Simulation summary

Crystal, Case, Method, Remark, Result
a-Ga-Zn-O (cation ratio Ga:Zn = 1:1), "Ga atom (bonded to 5 O at 1.90 to 1.99 Å), sample 4, generated by quenching, no defect introduced", DFT (r2SCAN), such values missed their lab check; a learned potential made the glass, ⁷¹Ga quadrupole coupling constant (C_Q) 15.5 MHz; quadrupole asymmetry parameter η 0.44
amorphous Ga2O3, "Ga atom (bonded to 4 O at 1.82 to 1.96 Å), defect-free, quenched sample 7", DFT (r2SCAN), "such values missed their lab check; a learned potential made the glass; the sign means little, as η is near 1", ⁷¹Ga quadrupole coupling constant (C_Q) 26.0 MHz; quadrupole asymmetry parameter η 0.97
a-InGaZnO (In:Ga:Zn = 1:4:1), "Ga atom (bonded to 5 O; 2.88 Å from the defect) at interstitial H (charge -1; as a hydroxyl; nearest metals Ga at 2.5 Å, Ga at 2.5 Å, Ga at 2.7 Å, Ga at 2.9 Å and Zn at 2.9 Å)", DFT (r2SCAN), "such values missed their lab check; a learned potential made the glass; metals trap two of the electrons, and in HSE06 such forms are almost never as stable as charge +1; includes a lasting rearrangement of the glass", ⁷¹Ga quadrupole coupling constant (C_Q) 14.9 MHz; quadrupole asymmetry parameter η 0.88
amorphous In-Ga-Zn oxide (In:Ga:Zn = 1:3:6), "Ga atom (bonded to 4 O; 3.74 Å from the defect) at interstitial H (charge +1; as a hydroxyl; nearest metals Zn at 2.4 Å, Zn at 2.4 Å, Zn at 2.6 Å, Ga at 2.8 Å and Zn at 2.8 Å)", LAK on r2SCAN geometries, such values missed their lab check; a learned potential made the glass; includes a lasting rearrangement of the glass, ⁷¹Ga quadrupole coupling constant (C_Q) -11.6 MHz
a-Ga-Zn-O (cation ratio Ga:Zn = 1:2), "Ga atom (bonded to 4 O at 1.80 to 1.88 Å) (the 3rd highest in coupling of 3 such), sample 4, generated by quenching, no defect introduced", HSE06 on r2SCAN geometries, such values missed their lab check; a learned potential made the glass, ⁷¹Ga quadrupole coupling constant (C_Q) -12.0 MHz
a-In-Ga-O (cation ratio In:Ga = 1:2), "Ga atom (bonded to 4 O; 3.63 Å from the defect) at interstitial H (charge -1; as a hydroxyl; nearest metals Ga at 2.4 Å, In at 2.7 Å, Ga at 2.8 Å, Ga at 3.1 Å and Ga at 3.2 Å)", LAK on r2SCAN geometries, "such values missed their lab check; a learned potential made the glass; metals trap two of the electrons, and in HSE06 such forms are almost never as stable as charge +1; includes a lasting rearrangement of the glass", ⁷¹Ga quadrupole coupling constant (C_Q) -19.9 MHz
amorphous In-Ga-Zn oxide (In:Ga:Zn = 3:2:1), "Ga atom (bonded to 5 O; to 4 O without the defect; 2.76 Å from the defect) at interstitial H (charge -1; as H on metal; nearest metals In at 1.8 Å, Ga at 2.0 Å, Zn at 2.0 Å, Ga at 2.8 Å and Ga at 3.1 Å)", DFT (r2SCAN), "such values missed their lab check; a learned potential made the glass; usually not the lowest form at this charge; the sign means little, as η is near 1", ⁷¹Ga quadrupole coupling constant (C_Q) -23.5 MHz; quadrupole asymmetry parameter η 0.94
amorphous Ga-Zn oxide (Ga:Zn = 2:1), "Ga atom (bonded to 4 O; 3.19 Å from the defect) at an O vacancy holding one H (charge +1; as H on metal; the missing O was bonded to 2 Ga and 1 Zn; nearest metals Ga at 1.9 Å, Zn at 2.0 Å, Ga at 2.5 Å, Ga at 2.5 Å and Zn at 3.5 Å)", HSE06 on r2SCAN geometries, such values missed their lab check; a learned potential made the glass; includes a lasting rearrangement of the glass, ⁷¹Ga quadrupole coupling constant (C_Q) 19.1 MHz
a-In-Ga-O (cation ratio In:Ga = 2:1), "Ga atom (neighbours O at 1.80, 1.88 and 1.91 Å; H at 1.74 Å; nearest metal In at 3.21 Å; 1.74 Å from the defect) at an O vacancy holding two H (charge +2; as one H on metal and a hydroxyl; the missing O was bonded to 2 In and 1 Ga; nearest metals Ga at 1.9 Å, In at 2.2 Å, In at 2.2 Å, In at 3.4 Å and In at 3.7 Å)", HSE06 on r2SCAN geometries, such values missed their lab check; a learned potential made the glass, ⁷¹Ga quadrupole coupling constant (C_Q) -23.8 MHz; quadrupole asymmetry parameter η 0.73
amorphous In-Ga oxide (In:Ga = 1:5), "Ga atom (bonded to 4 O; 3.14 Å from the defect) at an O vacancy with one H 4.1 Å away (charge +1; as H on metal; the missing O was bonded to 3 Ga; the metals nearest to the vacant site are Ga at 2.2 Å, Ga at 2.6 Å, Ga at 2.9 Å, Ga at 3.1 Å and Ga at 3.1 Å)", LAK on r2SCAN geometries, such values missed their lab check; a learned potential made the glass, ⁷¹Ga quadrupole coupling constant (C_Q) 19.0 MHz
a-Ga-Zn-O (cation ratio Ga:Zn = 5:1), "Ga atom (bonded to 5 O; 3.58 Å from the defect) at an O vacancy (charge 0; the missing O was bonded to 3 Ga; nearest metals Ga at 1.5 Å, Ga at 1.6 Å, Ga at 2.1 Å, Ga at 3.6 Å and Ga at 3.7 Å)", LAK on r2SCAN geometries, such values missed their lab check; a learned potential made the glass, ⁷¹Ga quadrupole coupling constant (C_Q) -22.3 MHz
amorphous In-Ga-Zn oxide (In:Ga:Zn = 1:1:4), "Ga atom (bonded to 4 O; 3.01 Å from the defect) at interstitial H (charge -1; as H on metal; nearest metals Zn at 1.6 Å, Zn at 1.7 Å, Ga at 3.0 Å, Ga at 3.1 Å and Zn at 3.6 Å)", LAK on r2SCAN geometries, such values missed their lab check; a learned potential made the glass; usually not the lowest form at this charge, ⁷¹Ga quadrupole coupling constant (C_Q) -14.9 MHz
a-In-Ga-O (cation ratio In:Ga = 1:1), "Ga atom (bonded to 4 O; 2.49 Å from the defect) at interstitial H (charge +1; as a hydroxyl; nearest metals Ga at 2.4 Å, Ga at 2.5 Å, Ga at 2.5 Å, Ga at 2.6 Å and In at 3.2 Å)", DFT (r2SCAN), such values missed their lab check; a learned potential made the glass, ⁷¹Ga quadrupole coupling constant (C_Q) 16.6 MHz; quadrupole asymmetry parameter η 0.73
amorphous Ga-Zn oxide (Ga:Zn = 1:5), "Ga atom (bonded to 5 O; 3.76 Å from the defect) at interstitial H (charge -1; as a hydroxyl; nearest metals Zn at 2.3 Å, Zn at 2.3 Å, Zn at 2.4 Å, Zn at 2.4 Å and Zn at 2.5 Å)", HSE06 on r2SCAN geometries, "such values missed their lab check; a learned potential made the glass; it may ionize in a larger cell; metals trap two of the electrons, and in HSE06 such forms are almost never as stable as charge +1; includes a lasting rearrangement of the glass", ⁷¹Ga quadrupole coupling constant (C_Q) 6.0 MHz
a-InGaZnO (In:Ga:Zn = 1:2:1), "Ga atom (bonded to 4 O at 1.86 to 1.88 Å), sample 7, generated by quenching, no defect introduced", DFT (r2SCAN), such values missed their lab check; a learned potential made the glass, ⁷¹Ga quadrupole coupling constant (C_Q) 13.2 MHz; quadrupole asymmetry parameter η 0.63
a-InGaZnO (In:Ga:Zn = 2:1:3), "Ga atom (bonded to 4 O; 3.91 Å from the defect) at interstitial H (charge -1; as H on metal; nearest metals Ga at 1.6 Å, In at 2.1 Å, In at 2.9 Å, Zn at 3.4 Å and Ga at 3.7 Å)", DFT (r2SCAN), "such values missed their lab check; a learned potential made the glass; usually not the lowest form at this charge; includes a lasting rearrangement of the glass; the sign means little, as η is near 1", ⁷¹Ga quadrupole coupling constant (C_Q) 19.5 MHz; quadrupole asymmetry parameter η 0.94
amorphous In-Ga-Zn oxide (In:Ga:Zn = 3:1:1), "Ga atom (bonded to 5 O; 3.74 Å from the defect) at an O vacancy with one H 3.6 Å away (charge -1; as H on metal; the missing O was bonded to 3 In; the metals nearest to the vacant site are Ga at 1.7 Å, In at 1.7 Å, In at 2.3 Å, In at 3.1 Å and In at 3.1 Å)", DFT (r2SCAN), "such values missed their lab check; a learned potential made the glass; it may ionize in a larger cell; metals trap two of the electrons, and in HSE06 such forms are almost never as stable as charge +1; the sign means little, as η is near 1", ⁷¹Ga quadrupole coupling constant (C_Q) -17.4 MHz; quadrupole asymmetry parameter η 0.94